Within r²SCAN+rVV10, a t-HfO₂ (110) slab in vacuum (P42/nmc, 6 cation layers) (indexed with a = 3.6 Å, b = 3.6 Å, c = 5.2 Å, coverage of 2 NH₃ per 26 Å² on each surface) (remark: not checked against measurements; the film left that phase as it relaxed, and what it became depends on the search; the phase may yet survive in DFT) is found to have a cation layer 1 effective coordination number (layers numbered from the surface, mean of top and bottom) of 6.1, a cation layer 2 effective coordination number (layers numbered from the surface, mean of top and bottom) of 6.7 and a cation layer 3 effective coordination number (layers numbered from the surface, mean of top and bottom) of 6.7.